| Crystal | Symmetry | Case | Method | Remark | Enthalpy of formation [eV per atom] |
|---|---|---|---|---|---|
| UOS | P4/nmm | - | PBEsol | - | -2.39 |
| GaTaO4 | Pna21 | - | MACE-MPA-0 (machine-learned potential) | - | -2.58 |
| Nb₃Si₅C₈ | P3m1, No. 156 | - | PET-MAD-S 1.6 (machine-learned potential) | - | -0.07 |
| Cs3KRb2S6 | Imm2 | - | r2SCAN | - | -1.11 |
| ordered Ga₂Se₁.₅S₀.₅Te | Cm, No. 8 | - | PBEsol | - | -0.49 |
| BaMgS2 | Pmmn | - | WC | doubtful: it includes the strain energy of another functional's geometry | -1.81 |
| AgIBr₂ | C2/m, No. 12 | - | SevenNet-0+D3(BJ) (machine-learned potential) | doubtful: it relaxed to a cell whose proportions differ from the given one's by over 8% | -0.48 |
| NaBi₂NbO₆ | P2₁/c, No. 14 | - | OFR2 | doubtful: it includes the strain energy of another functional's geometry | -1.90 |
| NbNiAs | Pnma, No. 62 | - | SevenNet-l3i5 (machine-learned potential) | - | -0.54 |
| CuHg₂GaTe₂S₂ | C2, No. 5 | - | TM | doubtful: it includes the strain energy of another functional's geometry | -0.21 |
| CaMgTe₂Mo₂O₁₂ | P4̄, No. 81 | - | r2SCAN+rVV10 | - | -2.16 |
| ZrPtNi₄ | F4̄3m, No. 216 | - | PBEsol | - | -0.52 |
| ordered Cd₀.₂₅Zn₀.₇₅Se₀.₅Te₀.₅ | P3m1, No. 156 | - | PBEsol | - | -0.46 |
| Pt₃TeS₂Se₃ | Cm, No. 8 | free-standing 2D crystal, layer number N = 1 | r2SCAN+D3(BJ) | - | -0.34 |
| Si8SeS3 | Cm | - | rev-vdW-DF2 | doubtful: it relaxed to a cell whose proportions differ from the given one's by over 8% | -0.25 |
| Ba₅Sr₄ | I4/mmm, No. 139 | - | r2SCAN+SOC | doubtful: it includes the strain energy of another functional's geometry | 0.01 |